First-principles data

| Crystal | Space group | Method | Result |
|---|---|---|---|
| In₅N₃P₂ | R3̄m, rhombohedral | DFT (r2SCAN) | DOS near E_F (about ±0.2 eV) 0.216 states/eV per atom; VRH shear modulus G 56.36 GPa; Hill Young's modulus E_H 147.2 GPa; elastic stiffness coefficient c11 192.1 GPa; elastic stiffness coefficient c12 108.2 GPa; elastic stiffness coefficient c13 79.68 GPa |
| CaCu2Sn2 | C2/m | DFT (LDA) | DOS near E_F (about ±0.2 eV) 0.368 states/eV per atom |